Computed values

rev-vdW-DF2 run on solid Ti(C8H13O3)2(OiPr)2 (C8H13O3 has SMILES CC([O-])=CC(=O)OC(C)(C)C), hypothetical molecular solid isotypic with the zirconium analogue, ordered approximant of a disordered crystal, C2/c, Z(primitive) = 2 finished: mean Ti-O bond length = 1.979 angstrom, intermolecular d_min(H···H) = 2.14 angstrom, minimum intermolecular C–H distance = 2.76 angstrom, minimum intermolecular O–H distance = 2.62 angstrom
rev-vdW-DF2 run on solid Ti(C5H10NO2)4 (C5H10NO2 has SMILES CCN(CC)C(=O)[O-]), crystalline molecular solid, P21/c, 4 formula units per primitive unit cell, crystallographic disorder removed in the model finished: mean Ti-O bond length = 2.104 angstrom, minimum intermolecular O–H distance = 2.30 angstrom, intermolecular d_min(H···H) = 2.10 angstrom, minimum intermolecular C–H distance = 2.72 angstrom